First-principles data

compound  system  functional  remark  segregation energy from the ninth atomic layer to the top atomic layer, with that site's Br gone to the gas as ½ Br2 (negative if favourable) [eV]
Si(001)-2x1:Br  neutral Te atom on Si's site, surface supercell of 2.36 nm²  rev-vdW-DF2//r2SCAN+rVV10  r2SCAN+rVV10 missed its lab check  -0.42